Computed values

* (100)-oriented CuGaPt₂ surface [No. 139], 6.0 Å thin film: r²SCAN+SOC surface energy 1.8 J/m2
* Zr2BTe [P63/mmc], (11-20) surface, 5.4 Å film: PET-MAD-S 1.6 (machine-learned potential) surface energy 1.9 J/m2
* (001)-oriented wolframite-type nickel molybdate surface [No. 13], 9.7 Å thin film: LDA (remark: not the ground state; doubtful: it includes the strain energy of another functional's geometry) surface energy 1.6 J/m2
* RbK2Cl3 [Immm], (010) surface, 12.7 Å film: r²SCAN surface energy 0.1 J/m2
* (010)-oriented Ag₄AuPd surface [No. 12], 6.1 Å thin film: PET-OMat-S (machine-learned potential) surface energy 0.9 J/m2
* (101)-oriented CuInSn surface [No. 131], 3.6 Å thin film: HSE12 (remark: doubtful: it includes the strain energy of another functional's geometry) surface energy 0.6 J/m2
* (001)-oriented Ge₂NY₄ surface [No. 139], 22.6 Å thin film: optB88-vdW (remark: doubtful: it includes the strain energy of another functional's geometry) surface energy 1.0 J/m2
* FeCuAl [P4/nmm], (100) surface, 7.3 Å film: rVV10 (remark: doubtful: it includes the strain energy of another functional's geometry) surface energy 2.1 J/m2
* (100)-oriented Ge₂Ir₂Tb surface [No. 129], 8.3 Å thin film: PBEsol surface energy 1.5 J/m2
* (101̄0)-oriented O₂PdRh surface [No. 166], 3.5 Å thin film: MS-PBEl (remark: doubtful: it includes the strain energy of another functional's geometry) surface energy 1.2 J/m2
* (100)-oriented Ge₃SiTiW surface [No. 5], 8.4 Å thin film: HSE06 (remark: doubtful: it includes the strain energy of another functional's geometry) surface energy 1.5 J/m2
* (001)-oriented GaScY surface [No. 62], 8.2 Å thin film: LDA (remark: doubtful: it includes the strain energy of another functional's geometry) surface energy 1.3 J/m2
* (100)-oriented LaSeSn surface [No. 129], 4.2 Å thin film: LDA (remark: doubtful: it includes the strain energy of another functional's geometry) surface energy 0.7 J/m2
* (0001)-oriented Ta₂W₅ surface [No. 166], 6.4 Å thin film: r²SCAN+SOC surface energy 3.8 J/m2
* (101̄0)-oriented Cu₂Sb₃ surface [No. 167], 8.1 Å thin film: PBEsol (remark: doubtful: the cells may differ in a second way, such as a distortion that only some of them made, so their differences needn't come from the stated change) surface energy 0.6 J/m2
* MgCuP [F-43m], (110) surface, 6.1 Å film: N12-SX (remark: doubtful: it includes the strain energy of another functional's geometry) surface energy 0.8 J/m2
* Ti2WAl [P4/mmm], (110) surface, 4.6 Å film: r²SCAN+rVV10 surface energy 2.6 J/m2
* (112̄0)-oriented Cs₄CuRbSb₂ surface [No. 166], 12.7 Å thin film: PBEsol+D3 (remark: doubtful: it includes the strain energy of another functional's geometry) surface energy 0.4 J/m2
* (010)-oriented AsGaIn₄Sb₄ surface [No. 44], 9.0 Å thin film: PET-MAD-S 1.6 (machine-learned potential) surface energy 0.5 J/m2
* (110)-oriented Fe₄MnNi₄Pt surface [No. 99], 7.2 Å thin film: SevenNet-l3i5 (machine-learned potential) surface energy 2.0 J/m2
* (101̄0)-oriented IrTa₃Zr₂ surface [No. 194], 14.3 Å thin film: PBEsol surface energy 2.6 J/m2
* Au4AgSn [C2/m], (010) surface, 13.2 Å film: r²SCAN surface energy 1.0 J/m2
* (110)-oriented HfIrMnRh surface [No. 216], 8.9 Å thin film: HSE06 (remark: doubtful: it includes the strain energy of another functional's geometry) surface energy 2.2 J/m2
* (001)-oriented scheelite-type barium molybdate surface [No. 88], 12.6 Å thin film: LDA (remark: doubtful: it includes the strain energy of another functional's geometry) surface energy 0.6 J/m2
* (112̄0)-oriented Ir₃Sn₂Ti₂ surface [No. 160], 4.4 Å thin film: HSE06 (remark: doubtful: it includes the strain energy of another functional's geometry) surface energy 1.5 J/m2
* (100)-oriented AgIn₅Sb surface [No. 107], 4.9 Å thin film: r²SCAN (remark: doubtful: the cell's symmetry or starting geometry may have kept it from a lower structure) surface energy 0.4 J/m2
* (112̄0)-oriented AlGe₂MgY surface [No. 156], 6.4 Å thin film: HISS (remark: doubtful: it includes the strain energy of another functional's geometry) surface energy 1.2 J/m2
* (010)-oriented Ni₂Si₂TiW surface [No. 11], 9.0 Å thin film: LDA (remark: doubtful: it includes the strain energy of another functional's geometry) surface energy 3.0 J/m2
* (001)-oriented hafnium monoboride surface [No. 63], 11.2 Å thin film: HISS (remark: doubtful: it includes the strain energy of another functional's geometry) surface energy 3.0 J/m2
* (100)-oriented Ge₃O₈Zn₂ surface [No. 12], 4.8 Å thin film: HSE06 surface energy 0.5 J/m2
* (112̄0)-oriented CsTeTl surface [No. 156], 12.4 Å thin film: PBEsol surface energy 0.2 J/m2
* (110)-oriented Ag₂InZr surface [No. 225], 4.7 Å thin film: r²SCAN+SOC surface energy 1.1 J/m2